Computed values

ScRu2CP (Cmcm) by PBEsol → heat of formation -0.64 eV/atom
AlRh<sub>7</sub> (Fm-3m), neutral V<sub>Al</sub> center, 32-atom cell by r2SCAN → average outward breathing displacement of the defect's nearest neighbours -0.021 Å, largest atomic shift in the host crystal 0.021 Å
Pt<sub>7</sub>Pd<sub>5</sub>La<sub>2</sub>Sb<sub>2</sub> (Fmm2) by r2SCAN → density 14.29 g/cm^3, avg. NN distance r<sub>NN</sub> 2.839 Å, lattice parameter a 8.274 Å, b lattice parameter 8.275 Å, length of lattice vector c 16.42 Å, mean Pd–neighbor distance (12 nearest neighbors) 2.918 Å
CuN<sub>3</sub>C<sub>3</sub>H<sub>4</sub>Cl (P-1), neutral Cu<sub>C</sub> center (site 1 of 3), 24-atom cell by rVV10 → largest atomic shift in the host crystal 1.429 Å
AgMgCl<sub>3</sub>(110) surface (P2<sub>1</sub>/m), 13.1 Å film by PBEsol → electron affinity 4.10 eV
Hf2SSe3 (P3m1), Zr substituting for Hf (next to 6 Se), 1 in 8 by rev-vdW-DF2 → substitution energy -0.04 eV
NbHfVC<sub>3</sub> (P3m1) by r²SCAN+rVV10+SOC (remark: doubtful: it includes the strain energy of another functional's geometry) → heat of formation -0.78 eV/atom
Mo<sub>3</sub>TaS<sub>4</sub>Se<sub>4</sub> (Pm), atomically thin sheet, 1 layer by BEEF-vdW (remark: doubtful: it includes the strain energy of another functional's geometry) → heat of formation -0.75 eV/atom
Fe<sub>3</sub>MnHf<sub>4</sub>(110) surface (P4/mmm), 6.6 Å film by r2SCAN → magnetic moment per atom 0.71 μB per atom
V8Ru (I4/mmm) by WC → electronic DOS in a window of about ±0.2 eV centered on the Fermi energy 1.246 states/eV per atom
SrBa<sub>2</sub>S<sub>3</sub>, film, in (100) orientation,, about 11 Å thick ({110} on the underlying cubic axes), with Ca for the outermost Ba by r2SCAN → ionisation energy 4.48 eV
RhIrTi<sub>4</sub>(101) surface (P4/mmm), 11.6 Å film by HSE06 → calculated band gap 0.00 eV
Ga<sub>4</sub>ZnAs<sub>4</sub>S(11-20) surface (R3m), 7.9 Å film by r²SCAN+D3(BJ)-ATM → electron affinity 3.88 eV
ordered Cs<sub>0.5</sub>K<sub>0.5</sub>CN<sub>5</sub>O<sub>2</sub> (P1) by r2SCAN → formation energy referenced to the Cc phases of KCN<sub>5</sub>O<sub>2</sub> and CsCN<sub>5</sub>O<sub>2</sub> 3.328 meV/atom
Ni<sub>7</sub>Ta (P-6m2), Cu<sub>Ni</sub> center (site 1 of 3), 1 in 21 by PBEsol → substitution energy -0.02 eV
Ni<sub>2</sub>SrF<sub>6</sub> (C2/m) by LDA+U → magnetic moment per atom 0.44 μB per atom
NbLa<sub>2</sub>MgO<sub>6</sub> (R-3), Cl<sub>O</sub> center, 1 in 18 by OFR2 → electronic DOS in a window of about ±0.4 eV centered on the Fermi energy 0.447 states/eV per atom
Pt<sub>5</sub>Cr(010) surface (Cmmm), 5.8 Å film by PBEsol+DMFT → calculated band gap 0.00 eV
La3Pt2NiSn3, (10-10) film, about 13 Å thick (on the ordered crystal's own axes) by HSE06 → work function Φ 2.79 eV
Ni<sub>6</sub>YGe<sub>6</sub>(10-11) surface (P6/mmm), 3.8 Å film by r2SCAN → avg. NN distance r<sub>NN</sub> 2.354 Å, vertical distance between the film's topmost and bottommost nuclei 3.557 Å, minimum interatomic distance 2.303 Å
Hg<sub>2</sub>MgS<sub>3</sub>(010) surface (Imm2), 6.1 Å film by HSE06 → calculated band gap 2.49 eV
2H-MoSe<sub>2</sub>, Zr<sub>Mo</sub> center, 1 in 8 by r²SCAN+D3(BJ) → substitution energy -0.73 eV
ZnMnF<sub>4</sub> (P2<sub>1</sub>/c) by LDA+U (remark: not the ground state) → magnetic moment per atom 0.83 μB per atom
CrMoWC<sub>3</sub>(11-20) surface (P3m1), 8.5 Å film by r2SCAN → E<sub>surf</sub> 3.59 J m⁻²